According to PBEsol, InGa2N3 in I-4m2 (+1% biaxial strain in the (001) plane) has a calculated band gap of 0.7 eV.

According to WC, polydymite (Ni3S4) (-2.4% biaxial strain in the (001) plane) has a calculated band gap of 0.0 eV.

At the WC level, HP3-SiS2 (+1.6% biaxial strain in the (001) plane, other dimensions held) shows a calculated band gap of 3.0 eV.

According to LDA, Sn5GeSi10 in P2 (+2% biaxial strain in the (100) plane) has a calculated band gap of 0.0 eV.